DFT results

Compound	Space group	Case	Method	Remark	Result
Ir₂CuZn	P4mm	uniaxial strain ε = +0.75% along [100]	LDA	-	near-Fermi-level density of states (DOS, window half-width ≈ 0.2 eV) 0.787 states/eV per atom; Fermi-surface average of vF 3.523 10⁵ m/s; strain-induced change in total energy 0.585 meV per atom; uniaxial stress σ (positive in tension) 1.558 GPa
AlZr	P4/nmm	on the lattice of MgZr	PBEsol	doubtful: two programs disagree under PBEsol	near-Fermi-level density of states (DOS, window half-width ≈ 0.2 eV) 1.425 states/eV per atom; directionally averaged bare plasma frequency 4.111 eV; Drude plasma frequency for light polarized in the basal plane 4.095 eV; intraband plasma frequency ωp (E ∥ c) 4.142 eV; directionally averaged resistivity–mean free path product 9.791 10⁻¹⁶ Ω m²; c-axis resistivity–mean free path product 10.15 10⁻¹⁶ Ω m²
Mg₃TaPd₄	P4/mmm	-	HSEsol	-	near-Fermi-level density of states (DOS, window half-width ≈ 0.2 eV) 0.344 states/eV per atom
MnCoZn₄	P4/mmm	-	PBEsol	-	near-Fermi-level density of states (DOS, window half-width ≈ 0.2 eV) 0.535 states/eV per atom; spin polarization P close to the Fermi level -16.92 %; Hill-averaged shear modulus GH 51.84 GPa; E_Hill 136.8 GPa; elastic modulus C11 196.2 GPa; elastic modulus C12 78.70 GPa
RhCuAl2	P4/mmm	-	WC	-	near-Fermi-level density of states (DOS, window half-width ≈ 0.2 eV) 0.356 states/eV per atom; Fermi-surface average of vF 7.114 10⁵ m/s
MnNi₂Al	Fm3̄m	-	TM	-	near-Fermi-level density of states (DOS, window half-width ≈ 0.2 eV) 0.682 states/eV per atom; Fermi-surface average of vF 4.222 10⁵ m/s; spin polarization P close to the Fermi level -39.32 %; largest local magnetic moment (spin contribution) 3.398 μ_B
Mg₄PtCu	I422	-	LDA	doubtful	near-Fermi-level density of states (DOS, window half-width ≈ 0.2 eV) 0.426 states/eV per atom
BaNiSn₃	I4mm	-	HSE06	-	near-Fermi-level density of states (DOS, window half-width ≈ 0.2 eV) 0.311 states/eV per atom
Ni₃CuSi₂	P6/mmm	-	PBEsol	-	near-Fermi-level density of states (DOS, window half-width ≈ 0.2 eV) 0.488 states/eV per atom; Hill-averaged shear modulus GH 85.56 GPa; E_Hill 220.8 GPa; elastic modulus C11 281.3 GPa; elastic modulus C12 124.8 GPa; elastic modulus C13 103.3 GPa
Ta2Si3C5	P3m1	-	LDA	-	near-Fermi-level density of states (DOS, window half-width ≈ 0.2 eV) 0.312 states/eV per atom
FeIrSi₈	Cmmm	-	r2SCAN	-	near-Fermi-level density of states (DOS, window half-width ≈ 0.2 eV) 0.240 states/eV per atom; Hill-averaged shear modulus GH 85.69 GPa; E_Hill 216.0 GPa; polycrystalline Poisson's ratio ν (Hill average) 0.260; longitudinal sound speed in the polycrystalline material 7.112 km/s; transverse sound velocity vt of the polycrystalline aggregate 4.048 km/s
Pt5Au	P4/mmm	-2.4% biaxial strain in the (001) plane	PBEsol	-	near-Fermi-level density of states (DOS, window half-width ≈ 0.2 eV) 1.398 states/eV per atom; average in-plane stress (σxx + σyy)/2 (tensile > 0) -6.362 GPa
MnCoNiSn	F4̄3m	at the lattice parameters of MnCoNiAl	WC	-	near-Fermi-level density of states (DOS, window half-width ≈ 0.2 eV) 0.863 states/eV per atom; Fermi-surface average of vF 3.238 10⁵ m/s; spin polarization P close to the Fermi level -42.04 %; largest local magnetic moment (spin contribution) 2.973 μ_B
ScPd₂Ga	P4/mmm	-	rev-vdW-DF2	-	near-Fermi-level density of states (DOS, window half-width ≈ 0.2 eV) 0.573 states/eV per atom; Fermi-surface average of vF 4.733 10⁵ m/s
NbCoMo4	Cmm2	-	vdW-DF-cx	-	near-Fermi-level density of states (DOS, window half-width ≈ 0.2 eV) 0.784 states/eV per atom
W₂N	P6₃/mmc	(101̄0) plane strained biaxially by +1.5%	HSE06	-	near-Fermi-level density of states (DOS, window half-width ≈ 0.2 eV) 0.400 states/eV per atom; strain-induced change in total energy 10.80 meV per atom; average in-plane stress (σxx + σyy)/2 (tensile > 0) 9.786 GPa
Ni₃Ge	I4/mmm	-	r2SCAN	-	near-Fermi-level density of states (DOS, window half-width ≈ 0.2 eV) 0.637 states/eV per atom; Fermi-surface average of vF 3.805 10⁵ m/s; directionally averaged bare plasma frequency 5.314 eV; Drude plasma frequency for light polarized in the basal plane 4.527 eV; intraband plasma frequency ωp (E ∥ c) 6.612 eV; directionally averaged resistivity–mean free path product 8.586 10⁻¹⁶ Ω m²
RuMo₃CN	Imm2	-	r2SCAN	-	near-Fermi-level density of states (DOS, window half-width ≈ 0.2 eV) 0.474 states/eV per atom; directionally averaged bare plasma frequency 3.418 eV; directionally averaged resistivity–mean free path product 15.89 10⁻¹⁶ Ω m²
L12 TiPt₃	-	uniaxial strain ε = +1% along [111]	PBEsol	-	near-Fermi-level density of states (DOS, window half-width ≈ 0.2 eV) 0.425 states/eV per atom; Fermi-surface average of vF 2.553 10⁵ m/s; strain-induced change in total energy 1.777 meV per atom; uniaxial stress σ (positive in tension) 3.807 GPa
TiNbV₂N₄	P3m1	-	optB88-vdW	-	near-Fermi-level density of states (DOS, window half-width ≈ 0.2 eV) 0.492 states/eV per atom
TiPtSi	P63mc	-	r2SCAN	-	near-Fermi-level density of states (DOS, window half-width ≈ 0.2 eV) 0.313 states/eV per atom; ΔE (vs. F4̄3m phase) 62.56 meV per atom
NiBi₂	C2/m	under an applied pressure of 0.5 GPa	PBEsol	-	near-Fermi-level density of states (DOS, window half-width ≈ 0.2 eV) 0.449 states/eV per atom
Rh	P6₃/mmc	(0001) plane strained biaxially by +1%	HSE03	-	near-Fermi-level density of states (DOS, window half-width ≈ 0.2 eV) 1.223 states/eV per atom; Fermi-surface average of vF 4.291 10⁵ m/s
Pt2Mo-type VNi₂	-	(001) plane strained biaxially by -2.4%	PBEsol	-	near-Fermi-level density of states (DOS, window half-width ≈ 0.2 eV) 0.781 states/eV per atom; Fermi-surface average of vF 3.708 10⁵ m/s; strain-induced change in total energy 18.89 meV per atom; average in-plane stress (σxx + σyy)/2 (tensile > 0) -11.93 GPa
ZrTi₂InC	P4/mmm	-	HSE06	-	near-Fermi-level density of states (DOS, window half-width ≈ 0.2 eV) 0.589 states/eV per atom; Hill-averaged shear modulus GH 93.55 GPa; E_Hill 234.0 GPa; elastic modulus C11 301.7 GPa; elastic modulus C12 94.28 GPa; elastic modulus C13 76.69 GPa
HfPt₅Al₄	P4/mmm	-	vdW-DF2	-	near-Fermi-level density of states (DOS, window half-width ≈ 0.2 eV) 0.463 states/eV per atom
Zr3PtCu2Al3	P-62m	-	PBEsol	-	near-Fermi-level density of states (DOS, window half-width ≈ 0.2 eV) 0.505 states/eV per atom; Hill-averaged shear modulus GH 77.44 GPa; E_Hill 196.8 GPa; elastic modulus C11 227.3 GPa; elastic modulus C12 83.64 GPa; elastic modulus C13 111.6 GPa
LaCuZnGe₂	I4̄m2	-	SCAN+rVV10	-	near-Fermi-level density of states (DOS, window half-width ≈ 0.2 eV) 0.405 states/eV per atom
TiTaWAl	F4̄3m	-	AM05	doubtful: the average over energy may be far from the value at the Fermi level itself, and can even change the other way	near-Fermi-level density of states (DOS, window half-width ≈ 0.2 eV) 0.358 states/eV per atom
V₂CGe	R3m	-	SG4	-	near-Fermi-level density of states (DOS, window half-width ≈ 0.2 eV) 0.664 states/eV per atom; Fermi-surface average of vF 3.180 10⁵ m/s; directionally averaged bare plasma frequency 4.341 eV; Drude plasma frequency for light polarized in the basal plane 4.725 eV; intraband plasma frequency ωp (E ∥ c) 3.448 eV; directionally averaged resistivity–mean free path product 10.78 10⁻¹⁶ Ω m²
delta′-Ti2N	I41/amd	-3% biaxial strain in the (100) plane	SOGGA11	-	near-Fermi-level density of states (DOS, window half-width ≈ 0.2 eV) 0.473 states/eV per atom; strain-induced change in total energy 28.07 meV per atom; average in-plane stress (σxx + σyy)/2 (tensile > 0) -11.58 GPa
NiSi	Pmmn	[001], [010] shear strain component = +3.38%	HSE06	-	near-Fermi-level density of states (DOS, window half-width ≈ 0.2 eV) 0.204 states/eV per atom; Fermi-surface average of vF 7.455 10⁵ m/s; strain-induced change in total energy 5.478 meV per atom; shear component of the stress tensor 4.621 GPa